Calculated properties

A substitutional Ga impurity at the Ge site in tetragonal Li2BaGeO4 (space group I-42m) (dopant: Ga, 25%) was studied in LMBJ, where its M_tot per cell equals 1 Bohr magnetons and its maximum local spin moment equals 0.245 Bohr magnetons.
tetragonal Co4NiAl5(1 1 0) surface (space group P4/mmm) (4.0 Å thick) was studied in HSEsol, where its calculated band-gap energy equals 0.00 eV.
tetragonal Au8Sb(1 0 0) surface (space group I4/mmm) (8.9 Å thick) was studied in r²SCAN, where its nearest-neighbor distance averaged over all atoms equals 2.784 Å, its slab thickness d between the centres of the outermost atoms equals 7.147 Å and its minimum distance between any two atoms equals 2.740 Å.
A neutral Se vacancy (site 2 of 2) in orthorhombic Sc5Se4S (space group Immm) (supercell of 30 atoms) was studied in r²SCAN, where its mean outward relaxation of the nearest neighbours around the defect equals -0.037 Å and its maximum host-atom displacement equals 0.084 Å.
monoclinic YSc6InN8 (space group C2/m) was studied in DD-RSH-CAM, where its calculated maximum bandgap in the neighbourhood of the Fermi energy equals 1.615 eV and its calculated HOMO-LUMO energy gap ΔEHL equals 1.615 eV.
Within r²SCAN, rhombohedral Tl2MnGeCl6 (space group R-3) (remark: not the ground state) is found to have a reciprocal of the direction-averaged inverse hole effective mass of 0.477 m_e and a maximum local spin moment of 4.457 Bohr magnetons.
rhombohedral TaNb2Co9(0001) surface (space group R-3m) (12.3 Å thick) was studied in HSE, where its calculated band-gap energy equals 0.00 eV.
Ta substituting for Ti (site 3 of 3) in Ti5B6 (space group Cmmm) (1 in 20) was studied in r²SCAN, where its cell parameter a equals 3.040 Å, its lattice constant b equals 22.24 Å, its unit cell dimension c equals 3.265 Å, its ⟨dNN⟩ (dopant site, 7-fold coordination) equals 2.390 Å and its relative change in volume per atom equals 0.283 %.
Within HSE, a neutral Zn vacancy in triclinic ZnAl2SeTe3 (space group P1) (supercell of 35 atoms) is found to have a calculated maximum bandgap in the neighbourhood of the Fermi energy of 1.687 eV, a M_tot per cell of 2 Bohr magnetons and a maximum local spin moment of 0.399 Bohr magnetons.
A substitutional Os impurity at the Fe site (next to 8 Al) in orthorhombic Fe4GaAl3 (space group Pmmm) (site fraction 1/16) was studied in GGA-PBEsol, where its ΔE_sub equals 0.14 eV.
tetragonal Hf4CN3 (space group P4/mmm) was studied in r²SCAN, where its density of states N(E) averaged over approximately EF ± 0.4 eV equals 0.258 states/eV per atom.
Within LDA, a substitutional B impurity at the Al site in NiAs-type AlAs (site fraction 1/18) is found to have a density of states N(E) averaged over approximately EF ± 0.4 eV of 0.239 states/eV per atom.
Within WC, a substitutional Ge impurity at the Si site in tetragonal Mg3Si2 (space group P4/mbm) (site fraction 1/16) (remark: doubtful: it includes the strain energy of another functional's geometry) is found to have a ΔE_sub of -0.22 eV.
A neutral Ga vacancy (next to 2 N) in monoclinic Ga4Al4N5As3 (space group Cm) (supercell of 32 atoms) was studied in r²SCAN+SOC, where its density of states N(E) averaged over approximately EF ± 0.4 eV equals 0.148 states/eV per atom.
A substitutional Zn impurity at the Cr site in cubic NaCaCrH6 (space group F-43m) (site fraction 1/4) was studied in WC, where its M_tot per cell equals 10 Bohr magnetons and its maximum local spin moment equals 2.580 Bohr magnetons.
Within HLE17, tetragonal BaMgPF(1 0 1) surface (space group P4/nmm) (7.8 Å thick) is found to have an EA of 3.06 eV.